Calculated properties

Crystal, Space group, System, Method, Remark, Result
SrZn5, Pnma, "crystal structure from r²SCAN, cell edges b, c, a in order of increasing length", PBEsol, -, Sharvin conductance per unit area through the (111) plane 0.400 ×10¹⁵ S/m²
ScPdZn, Cmcm, "DFT-r2SCAN optimised structure, a_0 < c_0 < b_0", r2SCAN with spin–orbit coupling, -, Sharvin conductance per unit area through the (001) plane 0.585 ×10¹⁵ S/m²; Sharvin conductance per unit area through the (100) plane 0.662 ×10¹⁵ S/m²; Sharvin conductance per unit area through the (010) plane 0.554 ×10¹⁵ S/m²; Sharvin conductance per unit area through the (110) plane 0.656 ×10¹⁵ S/m²; Sharvin conductance per unit area through the (101) plane 0.603 ×10¹⁵ S/m²; Sharvin conductance per unit area through the (011) plane 0.553 ×10¹⁵ S/m²
LaPdCd, P-62m, r2SCAN structure, r2SCAN with spin–orbit coupling, -, Sharvin conductance per unit area through the (0001) plane 0.511 ×10¹⁵ S/m²; Sharvin conductance per unit area through the (10-10) plane 0.332 ×10¹⁵ S/m²; Sharvin conductance per unit area through the (11-20) plane 0.332 ×10¹⁵ S/m²; Sharvin conductance per unit area through the (10-11) plane 0.491 ×10¹⁵ S/m²
B2 RuAl, Pm-3m, -, r2SCAN (VASP), not checked against measurements, Sharvin conductance per unit area through the (001) plane 1.27 ×10¹⁵ S/m²; Sharvin conductance per unit area through the (110) plane 1.35 ×10¹⁵ S/m²; Sharvin conductance per unit area through the (111) plane 1.37 ×10¹⁵ S/m²; direction-averaged specific Sharvin conductance 1.35 ×10¹⁵ S/m²
CaPd5, P6/mmm, -, RPBE, not checked against measurements, Sharvin conductance per unit area through the (0001) plane 0.865 ×10¹⁵ S/m²; Sharvin conductance per unit area through the (10-10) plane 0.593 ×10¹⁵ S/m²; Sharvin conductance per unit area through the (11-20) plane 0.608 ×10¹⁵ S/m²; Sharvin conductance per unit area through the (10-11) plane 0.834 ×10¹⁵ S/m²; direction-averaged specific Sharvin conductance 0.753 ×10¹⁵ S/m²
TaIr, Pmma, "r2SCAN structure, axes b < c < a", LAK, -, Sharvin conductance per unit area through the (001) plane 0.699 ×10¹⁵ S/m²; Sharvin conductance per unit area through the (100) plane 0.639 ×10¹⁵ S/m²; Sharvin conductance per unit area through the (010) plane 0.975 ×10¹⁵ S/m²; Sharvin conductance per unit area through the (110) plane 0.973 ×10¹⁵ S/m²; Sharvin conductance per unit area through the (101) plane 0.703 ×10¹⁵ S/m²; Sharvin conductance per unit area through the (011) plane 0.967 ×10¹⁵ S/m²
B33 HfPt, -, "DFT-r2SCAN optimised structure, a_0 < c_0 < b_0", r2SCAN with spin–orbit coupling, the lattice has imaginary phonons at 295 K in one or more functionals, Sharvin conductance per unit area through the (001) plane 0.356 ×10¹⁵ S/m²; Sharvin conductance per unit area through the (100) plane 0.500 ×10¹⁵ S/m²; Sharvin conductance per unit area through the (010) plane 0.352 ×10¹⁵ S/m²; Sharvin conductance per unit area through the (110) plane 0.491 ×10¹⁵ S/m²; Sharvin conductance per unit area through the (101) plane 0.485 ×10¹⁵ S/m²; Sharvin conductance per unit area through the (011) plane 0.356 ×10¹⁵ S/m²
Lu3Cu4Ge4, Immm, "r²SCAN geometry, a < b < c setting", r2SCAN with spin–orbit coupling, -, Sharvin conductance per unit area through the (111) plane 0.290 ×10¹⁵ S/m²
Au2Al, Pnma, "at the r2SCAN equilibrium geometry, lattice constants ordered b < a < c", r2SCAN, -, Sharvin conductance per unit area through the (001) plane 0.390 ×10¹⁵ S/m²; Sharvin conductance per unit area through the (100) plane 0.518 ×10¹⁵ S/m²; Sharvin conductance per unit area through the (010) plane 0.589 ×10¹⁵ S/m²; Sharvin conductance per unit area through the (110) plane 0.564 ×10¹⁵ S/m²; Sharvin conductance per unit area through the (101) plane 0.476 ×10¹⁵ S/m²; Sharvin conductance per unit area through the (011) plane 0.567 ×10¹⁵ S/m²
YCu2Si2, I4/mmm, -, TASK, not checked against measurements, Sharvin conductance per unit area through the (001) plane 0.457 ×10¹⁵ S/m²; Sharvin conductance per unit area through the (100) plane 0.447 ×10¹⁵ S/m²; Sharvin conductance per unit area through the (110) plane 0.418 ×10¹⁵ S/m²; Sharvin conductance per unit area through the (101) plane 0.452 ×10¹⁵ S/m²; Sharvin conductance per unit area through the (111) plane 0.427 ×10¹⁵ S/m²; direction-averaged specific Sharvin conductance 0.451 ×10¹⁵ S/m²
V2AlC MAX phase, -, -, r2SCAN with spin–orbit coupling, not checked against measurements, Sharvin conductance per unit area through the (0001) plane 0.323 ×10¹⁵ S/m²; Sharvin conductance per unit area through the (10-10) plane 0.758 ×10¹⁵ S/m²; Sharvin conductance per unit area through the (11-20) plane 0.756 ×10¹⁵ S/m²; Sharvin conductance per unit area through the (10-11) plane 0.748 ×10¹⁵ S/m²; direction-averaged specific Sharvin conductance 0.645 ×10¹⁵ S/m²
LiHg3, P6_3/mmc, r2SCAN-relaxed structure, PBEsol, -, Sharvin conductance per unit area through the (0001) plane 0.649 ×10¹⁵ S/m²; Sharvin conductance per unit area through the (10-10) plane 0.512 ×10¹⁵ S/m²; Sharvin conductance per unit area through the (11-20) plane 0.529 ×10¹⁵ S/m²; Sharvin conductance per unit area through the (10-11) plane 0.620 ×10¹⁵ S/m²
δ-Pd2Al3, P-3m1, -, TASK, not checked against measurements, Sharvin conductance per unit area through the (0001) plane 0.413 ×10¹⁵ S/m²; Sharvin conductance per unit area through the (10-10) plane 0.538 ×10¹⁵ S/m²; Sharvin conductance per unit area through the (11-20) plane 0.533 ×10¹⁵ S/m²; Sharvin conductance per unit area through the (10-11) plane 0.507 ×10¹⁵ S/m²; direction-averaged specific Sharvin conductance 0.500 ×10¹⁵ S/m²
NiAs-type IrSn, P6_3/mmc, r2SCAN-relaxed structure, PBEsol, -, Sharvin conductance per unit area through the (0001) plane 0.615 ×10¹⁵ S/m²; Sharvin conductance per unit area through the (10-10) plane 0.734 ×10¹⁵ S/m²; Sharvin conductance per unit area through the (11-20) plane 0.721 ×10¹⁵ S/m²; Sharvin conductance per unit area through the (10-11) plane 0.691 ×10¹⁵ S/m²
KCu2Se2, I4/mmm, r2SCAN-relaxed structure, HSE06, -, Sharvin conductance per unit area through the (001) plane 0.0971 ×10¹⁵ S/m²; Sharvin conductance per unit area through the (100) plane 0.366 ×10¹⁵ S/m²; Sharvin conductance per unit area through the (110) plane 0.380 ×10¹⁵ S/m²; Sharvin conductance per unit area through the (101) plane 0.355 ×10¹⁵ S/m²; Sharvin conductance per unit area through the (111) plane 0.374 ×10¹⁵ S/m²
TaFeP, Pnma, "at the r2SCAN equilibrium geometry, lattice constants ordered b < a < c", HSE06, -, Sharvin conductance per unit area through the (111) plane 0.211 ×10¹⁵ S/m²